Computed values

According to PET-MAD-S 1.6 (machine-learned potential), Li₂TaNbO₆ [R3, no. 146] has an energy of mixing from LiTaO3 and LiNbO3 in the R3c structure of 2.081 meV/atom.